First-principles data

The reaction Si-O + NH3 → Si-NH2 + H-O of one molecule with one Si-O bond in amorphous SiOₓ with x = 1.75 (modelled as Si40O70) (at one 1.63 Å bond picked as typical, with the attacked Si bonded to 3 O and 1 Si, and the leaving O to 2 Si at an angle of 144° to the bond, with the molecule beside it, before it reacts) was studied in r²SCAN+rVV10 (remark: the glass is a bond-switching model), where its distance from the attacked Si to the leaving O equals 1.62 Å, its distance from the attacked Si to the molecule's N equals 3.81 Å, its distance from the molecule's N to the transferred H equals 1.02 Å and its distance from the leaving O to the transferred H equals 4.21 Å.
Within r²SCAN+rVV10, the reaction Si-O + H2O → Si-OH + H-O of one molecule with one Si-O bond in Si₂N₂O in non-crystalline form (at one 1.64 Å bond picked as typical, with the attacked Si bonded to 1 O and 3 N, and the leaving O to 2 Si at an angle of 114° to the bond, in the product) (remark: a learned potential made the glass; other bonds change too; the attacked bond doesn't fully break) is found to have a distance from the attacked Si to the leaving O of 1.80 Å, a distance from the attacked Si to the molecule's O of 1.92 Å, a distance from the molecule's O to the transferred H of 3.12 Å and a distance from the leaving O to the transferred H of 1.03 Å.
The reaction Si-O + H2O → Si-OH + H-O of one molecule with one Si-O bond in porous methylated silica glass (SiCOH) containing two CH3 groups per three Si (modeled by Si₂₇C₁₈O₄₅H₅₄) (at one 1.62 Å bond picked as typical, with the attacked Si bonded to 3 O and 1 C, and the leaving O to 2 Si at an angle of 141° to the bond, in the product) was studied in r²SCAN+rVV10 (remark: the glass is a bond-switching model), where its distance from the attacked Si to the leaving O equals 3.31 Å, its distance from the attacked Si to the molecule's O equals 1.65 Å, its distance from the molecule's O to the transferred H equals 1.79 Å and its distance from the leaving O to the transferred H equals 0.98 Å.
The reaction Si-O + HBr → Si-Br + H-O of one molecule with one Si-O bond in SiO₂ in non-crystalline form (at one 1.6 Å bond picked as typical, with the attacked Si bonded to 4 O, and the leaving O to 2 Si at an angle of 165° to the bond, in the product) was studied in r²SCAN+rVV10 (remark: a learned potential made the glass; the attacked bond doesn't fully break), where its distance from the attacked Si to the leaving O equals 1.86 Å, its distance from the attacked Si to the molecule's Br equals 2.42 Å, its distance from the molecule's Br to the transferred H equals 3.85 Å and its distance from the leaving O to the transferred H equals 0.99 Å.
The reaction Si-O + H2O → Si-OH + H-O of one molecule with one Si-O bond in MgSiO₃ in non-crystalline form (at one 1.55 Å bond picked for a low transition state, with the attacked Si bonded to 4 O, and the leaving O to 1 Si and 1 Mg at an angle of 151° to the bond, in the product) was studied in r²SCAN+rVV10 (remark: a learned potential made the glass; other bonds change too; the attacked bond doesn't fully break), where its distance from the attacked Si to the leaving O equals 1.70 Å, its distance from the attacked Si to the molecule's O equals 1.78 Å, its distance from the molecule's O to the transferred H equals 2.63 Å and its distance from the leaving O to the transferred H equals 0.98 Å.
The reaction Si-O + HF → Si-F + H-O of one molecule with one Si-O bond in amorphous SiO_x network with stoichiometry x = 1.5 (represented by Si₄₄O₆₆) (at one 1.64 Å bond picked as typical, with the attacked Si bonded to 4 O, and the leaving O to 2 Si at an angle of 124° to the bond, with the molecule beside it, before it reacts) was studied in r²SCAN+rVV10 (remark: the glass is a bond-switching model), where its distance from the attacked Si to the leaving O equals 1.64 Å, its distance from the attacked Si to the molecule's F equals 4.54 Å, its distance from the molecule's F to the transferred H equals 0.96 Å and its distance from the leaving O to the transferred H equals 6.26 Å.
Within r²SCAN+rVV10, the reaction Si-O + H2 → Si-H + H-O of one molecule with one Si-O bond in HfSiO₄ in non-crystalline form (at one 1.61 Å bond picked as typical, with the attacked Si bonded to 4 O, and the leaving O to 2 Si at an angle of 136° to the bond, with the molecule beside it, before it reacts) (remark: a learned potential made the glass) is found to have a distance from the attacked Si to the leaving O of 1.61 Å, a distance from the attacked Si to the molecule's attacking H of 3.32 Å, a distance from the molecule's attacking H to the transferred H of 0.74 Å and a distance from the leaving O to the transferred H of 2.60 Å.
The reaction Si-O + H2O → Si-OH + H-O of one molecule with one Si-O bond in CaMgSi₂O₆ in non-crystalline form (at one 1.91 Å bond picked for a low product, with the attacked Si bonded to 5 O, and the leaving O to 2 Si and 1 Mg at angles of 93° and 138° to the bond, with the molecule beside it, before it reacts) was studied in r²SCAN+rVV10 (remark: a learned potential made the glass; other bonds change too), where its distance from the attacked Si to the leaving O equals 1.88 Å, its distance from the attacked Si to the molecule's O equals 3.12 Å, its distance from the molecule's O to the transferred H equals 1.03 Å and its distance from the leaving O to the transferred H equals 2.69 Å.
The reaction Si-O + HF → Si-F + H-O of one molecule with one Si-O bond in borosilicate glass with an atomic ratio B:Si = 4:15 (modeled as Si₃₀B₈O₇₂) (at one 1.63 Å bond picked as typical, with the attacked Si bonded to 4 O, and the leaving O to 2 Si at an angle of 126° to the bond, in the product) was studied in r²SCAN+rVV10 (remark: the glass is a bond-switching model), where its distance from the attacked Si to the leaving O equals 3.00 Å, its distance from the attacked Si to the molecule's F equals 1.61 Å, its distance from the molecule's F to the transferred H equals 2.16 Å and its distance from the leaving O to the transferred H equals 0.96 Å.
Within r²SCAN+rVV10, the reaction Si-O + NH3 → Si-NH2 + H-O of one molecule with one Si-O bond in amorphous SiO2 with one OH group to six Si (modelled as Si36O75H6) (at one 1.61 Å bond picked as typical, with the attacked Si bonded to 4 O, and the leaving O to 2 Si at an angle of 156° to the bond, with the molecule beside it, before it reacts) (remark: the glass is a bond-switching model) is found to have a distance from the attacked Si to the leaving O of 1.61 Å, a distance from the attacked Si to the molecule's N of 4.13 Å, a distance from the molecule's N to the transferred H of 1.02 Å and a distance from the leaving O to the transferred H of 4.10 Å.
The reaction Si-O + NH3 → Si-NH2 + H-O of one molecule with one Si-O bond in organosilicate glass (SiCOH) with CH2 as a quarter of its bridges (modelled as Si32C16O48H32) (at one 1.64 Å bond picked as typical, with the attacked Si bonded to 2 O and 2 C, and the leaving O to 2 Si at an angle of 131° to the bond, at the transition state) was studied in r²SCAN+rVV10 (remark: the glass is a bond-switching model), where its distance from the attacked Si to the leaving O equals 2.10 Å, its distance from the attacked Si to the molecule's N equals 1.82 Å, its distance from the molecule's N to the transferred H equals 2.02 Å and its distance from the leaving O to the transferred H equals 0.98 Å.
Within r²SCAN+rVV10, the reaction Si-O + NH3 → Si-NH2 + H-O of one molecule with one Si-O bond in BPSG with an atomic ratio B:P:Si = 3:2:14 (modeled as Si₂₈B₆P₄O₇₅) (at one 1.61 Å bond picked as typical, with the attacked Si bonded to 4 O, and the leaving O to 2 Si at an angle of 139° to the bond, in the product) (remark: the glass is a bond-switching model; other bonds change too) is found to have a distance from the attacked Si to the leaving O of 3.77 Å, a distance from the attacked Si to the molecule's N of 1.75 Å, a distance from the molecule's N to the transferred H of 3.39 Å and a distance from the leaving O to the transferred H of 0.98 Å.
Within r²SCAN+rVV10, the reaction Si-O + HCl → Si-Cl + H-O of one molecule with one Si-O bond in OSG (SiCOH) with one methyl group per three Si atoms (modeled as Si₃₀C₁₀O₅₅H₃₀) (at one 1.65 Å bond picked for a low transition state, with the attacked Si bonded to 3 O and 1 C, and the leaving O to 2 Si at an angle of 122° to the bond, in the product) (remark: the glass is a bond-switching model) is found to have a distance from the attacked Si to the leaving O of 4.04 Å, a distance from the attacked Si to the molecule's Cl of 2.07 Å, a distance from the molecule's Cl to the transferred H of 2.12 Å and a distance from the leaving O to the transferred H of 0.97 Å.
The reaction Si-O + H2O → Si-OH + H-O of one molecule with one Si-O bond in Zn₂SiO₄ in non-crystalline form (at one 1.59 Å bond picked for a low product, with the attacked Si bonded to 4 O, and the leaving O to 1 Si and 1 Zn at an angle of 145° to the bond, in the product) was studied in r²SCAN+rVV10 (remark: a learned potential made the glass; other bonds change too; the molecule splits at another bond first), where its distance from the attacked Si to the leaving O equals 3.62 Å, its distance from the attacked Si to the molecule's O equals 1.65 Å, its distance from the molecule's O to the transferred H equals 3.15 Å and its distance from the leaving O to the transferred H equals 0.98 Å.
Within r²SCAN+rVV10, the reaction Si-O + H2O → Si-OH + H-O of one molecule with one Si-O bond in ZrSiO₄ in non-crystalline form (at one 1.67 Å bond picked for a low transition state, with the attacked Si bonded to 4 O, and the leaving O to 1 Si and 2 Zr at angles of 98° and 105° to the bond, at the transition state) (remark: a learned potential made the glass) is found to have a distance from the attacked Si to the leaving O of 2.63 Å, a distance from the attacked Si to the molecule's O of 1.76 Å, a distance from the molecule's O to the transferred H of 1.00 Å and a distance from the leaving O to the transferred H of 1.72 Å.
Within r²SCAN+rVV10, the reaction Si-O + H2 → Si-H + H-O of one molecule with one Si-O bond in amorphous Si-O-C network in which 9% of the atoms are C and none are H (model stoichiometry Si₄₂C₁₀O₆₄) (at one 1.7 Å bond picked for a low transition state, with the attacked Si bonded to 3 O and 1 C, and the leaving O to 2 Si at an angle of 125° to the bond, in the product) (remark: the glass is a bond-switching model) is found to have a distance from the attacked Si to the leaving O of 3.07 Å, a distance from the attacked Si to the molecule's attacking H of 1.47 Å, a distance from the molecule's attacking H to the transferred H of 2.46 Å and a distance from the leaving O to the transferred H of 0.97 Å.